According to LC-ωPBE-D3(BJ)/SMD//B3LYP-D4, the oxidation of the Ge–Ge bond in the Ge model cluster Ge(GeH<sub>3</sub>)<sub>2</sub>(OH)-GeH<sub>3</sub> by aqueous H<sub>2</sub>O<sub>2</sub> (3 further explicit waters, etchant at 1 mol/L, one-step oxidation) (remark: this method missed its lab check; ωB97M-V's barriers for Ge and SiGe are far above those from measured etch rates) has a base-10 logarithm of the per-bond Eyring rate in s⁻¹ at 25 °C and an etchant concentration of 1 mol L⁻¹ of -17.8. At the r²SCAN-D4/SMD//B3LYP-D4 level, the aqueous cleavage of the Zn-O bond of Zn(OH)(H2O)2-OSn(OH)3 (a cluster model of an oxide of In, Ga, Zn or Sn, such as IGZO or ITO) by oxalic acid (3 further explicit waters, etchant at 1 mol/L, a path on which the metal first binds the new group) (remark: this method missed its lab check; the change with temperature is unreliable; the metal has fewer neighbors than in many solids, so may react far more easily than its film; the metal may hold too few waters; ωB97M-V's barriers on metals are below measured ones; forms with a further bridge, which can be much lower, were left out) shows a base-10 logarithm of the per-bond Eyring rate in s⁻¹ at 80 °C and an etchant concentration of 1 mol L⁻¹ of 11.2. According to ωB97M-V/C-PCM//B3LYP-D4, the aqueous oxidation of the Si-Si bond of SiH2-SiH2 in the ring SiH2(SiH2)5 (a cluster model of amorphous silicon) by H2O2 (3 further explicit waters, etchant at 1 mol/L, multistep oxidation) (remark: this method missed its lab check; the change with temperature is unreliable) has a base-10 logarithm of the per-bond Eyring rate in s⁻¹ at 80 °C and an etchant concentration of 1 mol L⁻¹ of -9.4. At the r²SCAN-D4/SMD//B3LYP-D4 level, the aqueous cleavage of the Si-O bond of Si(OH)2-O in the ring Si(OH)2O(SiH2O)2 (a cluster model of strained SiO2) by H2PO4⁻ (3 further explicit waters, etchant at 1 mol/L, associative path) (remark: this method missed its lab check; the change with temperature is unreliable) shows a base-10 logarithm of the per-bond Eyring rate in s⁻¹ at 80 °C and an etchant concentration of 1 mol L⁻¹ of 3.7 and a base-10 logarithm of the per-bond Eyring rate in s⁻¹ at 160 °C and an etchant concentration of 1 mol L⁻¹ of 3.5.